Computed values

When Ti5VFe4 (P4/mmm) is calculated with r2SCAN+DMFT at 600 K with a fixed double counting, paramagnetic, with an assumed rate for phonons (remark: with mostly assumed scattering), the paramagnet's resistivity at 600 K by DMFT is 55 μΩ cm and the paramagnet's Seebeck coefficient at 600 K by DMFT is -4 μV/K. When Hg2ZnS3 (Cmc21) is calculated with DFT (r2SCAN), the magnetic moment is 0.00 μB/atom. When KYGeS4 (P21) is calculated with DD-r2SCANH with spin-orbit coupling, the excess of the least direct gap over the band gap by DD-r2SCANH is 0.05 eV. We ran r2SCAN, with a core hole on orthorhombic intermetallic Sc₆Fe₂Al (Immm) and found that its mean Sc 2p3/2 binding energy with a core hole is 398.23 eV and its range of the Sc 2p3/2 binding energies over the sites is 0.17 eV. We ran r2SCAN's bands fitted to HSE06's (with spin-orbit coupling) on chalcopyrite AgInS2 (I-42d) and found that its band gap of the bands used, in HSE06 with spin-orbit coupling is 1.48 eV. We ran hybrid DFT (HSE06) on YSc3O6 (P21/m) and found that its lattice thermal conductivity along a at 300 K by the Boltzmann equation in HSE06 is 4.63 W/(m K), its lattice thermal conductivity along b at 300 K by the Boltzmann equation in HSE06 is 8.73 W/(m K), its lattice thermal conductivity along c at 300 K by the Boltzmann equation in HSE06 is 5.42 W/(m K), its free path beyond which half of the heat is carried at 300 K by the Boltzmann equation in HSE06 is 15.8 nm, its mean lattice thermal conductivity with one isotope of each element at 300 K by the Boltzmann equation in HSE06 is 6.34 W/(m K) and its share of the heat-carrying phonons' scattering that is by four-phonon collisions at 300 K by the Boltzmann equation in HSE06 is 4.4 %. We ran r2SCAN with the coupling to phonons on tetragonal intermetallic TiCuGa₂ (P4/mmm) and found that its Sommerfeld coefficient γ in r2SCAN, with any correction for spin-orbit coupling is 4.36 mJ/(mol K²). We ran DFT (r2SCAN) on Tc3Co4Si (I4/mmm) and found that its volume is 12.2 Å³/atom. When orthorhombic HfO₃Sr (Pnma) is calculated with hybrid DFT (HSE06), the volume is 13.7 Å³/atom. We ran r2SCAN with the gap of HSE06, with independent particles on monoclinic ordered In₀.₅GaAl₀.₅O₃ (C2/c) and found that its highest principal refractive index at 450 nm is 1.91. We ran DFT (r2SCAN) on hexagonal intermetallic Y₅Pb₃ (P6₃/mcm) and found that its volume is 29.4 Å³/atom. When Pm3Er (P63/mmc) is calculated with r2SCAN, at 300 K with vibrations, the volume at 300 K with vibrations by r2SCAN is 33.76 Å³ per atom.